Pb₃AlHf₈ [P422] by HSE06 (remark: doubtful) -> mixing enthalpy with respect to I4/mcm Hf₂Pb and I4/mcm Hf₂Al -38.62 meV per atom